Calculated properties

## AsCsO6Te in #149, temperature: 300
r²SCAN results
largest principal value of the r2SCAN BTE lattice thermal conductivity tensor at room temperature: 8.72 W/(m·K)
Tr(κL)/3 of the isotopically pure material at room temperature (BTE, r2SCAN functional): 6.29 W/(m·K)
four-phonon contribution to the total scattering rate of heat-carrying phonons at room temperature (BTE, r2SCAN): 8.7 %
phonon mean free path at which the normalized cumulative κL reaches 0.5 (BTE with r2SCAN, T = 300 K): 19.1 nm
κ_lat along the a axis at room temperature from the phonon Boltzmann equation in r2SCAN: 8.72 W/(m·K)
lattice thermal cond. κ_latt ∥ b (T = 300 K, r2SCAN, Boltzmann eq.): 8.72 W/(m·K)

## nickel orthosilicate (Ni2SiO4) in #227, temperature: 300
Boltzmann equation in the hybrid HSE06 results
remark: without scattering by spins
average lattice thermal conductivity at room temperature from the Boltzmann transport equation (HSE06): 25.95 W/(m·K)
HSE06 lattice thermal conductivity along the least conductive direction at room temperature: 26.0 W/(m·K)
anisotropy factor κ_lat(max)/κ_lat(min) at room temperature from the BTE with the HSE06 hybrid functional: 1.00

## ordered Hg0.4Zn0.6S in #5
r2SCANh results
remark: without LO-TO splitting
top zone-centre optical mode: 322 cm⁻¹

## Al2O5Pb2 in #60
HSE results
net magnetic moment μ: 0.00 μB per atom

## Ge2NiO7Ti in #1
r2SCAN+U results
net magnetic moment μ: 0.00 μB per atom

## vanadium(V) oxide (V2O5) in #9
r2SCAN+rVV10 results
density ρ: 3.37 g/cm³
E_compound − E_competing phases: 22 meV per atom
cohesive energy: 5.93 eV/atom
experiment: V2O5 (orthorhombic, Pmmn): density 3.35 g/cm³ (theoretical density), cohesive energy 3802 kJ/mol (atomization energy at 0 K)

## B1 indium arsenide
isotropic Eliashberg theory in r2SCAN results
isotropic Migdal–Eliashberg critical temperature: 8.2 K

## AuCu3-type In3Sc(211) surface
r²SCAN results
work function φ: 3.96 eV